DFT results

| formula | case | functional | remark | result |
|---|---|---|---|---|
| pristine W(110) | ordered monolayer of the carboxylic acid C13H26O2 (R-COOH → RCOO* + ½ H2, R = dodecyl), areal density 4.72 nm⁻², 1-molecule supercell | BEEF-vdW on rev-vdW-DF2 geometries | not checked against measurements; a carboxylate has bent over, and binds through its carbon too | grafting energy per molecule from the vapour onto the ungrafted surface (favourable when negative) -2.37 eV |
| Ti on one Si site 0.3 Å below the Si-terminated C49-TiSi2(021) surface | axis setting a < c < b | rev-vdW-DF2 | this method missed its lab check on pure metals; the real surface would probably be partly covered by its own adatoms | substitution energy of Ti for Si relative to bulk Ti and bulk Si 0.73 eV; energy of segregation from the corresponding site 5.1 Å deep to this site (negative if favorable) -0.49 eV |